Computed values

Formula & Space group & System & Theory & Remark & Result \\
\hline
α-Al2O3 & R-3c & interstitial Ag, in its lowest form at each charge & DFT-HSE06 & the same atoms are lower as another defect; not checked against measurements & (2+/3+) CTL above the VBM 1.02 eV; rate of change with pressure of E$_{T}$ − E$_{V}$ for the (+3/+2) level -11 meV/GPa; pressure dependence of the (+3/+2) level depth below E$_{C}$, d(E$_{C}$ − E$_{T}$)/dP 62 meV/GPa \\
monoclinic hafnia & - & complex formed by the oxygen vacancy and carbon incorporated on the oxygen sublattice, O sites: CN = 4 to Hf, d$_{avg}$ = 2.20 Å, and CN = 3 to Hf, d$_{avg}$ = 2.08 Å, M = 0 μB (q = +2), 1 μB (q = +1), metastable at q = +1 & HISS & it has rearranged away from the named sites; one charge is never the lowest (negative U); this method missed its lab check & (+/2+) CTL above the VBM 5.13 eV; (+/2+) CTL below the CBM 1.44 eV \\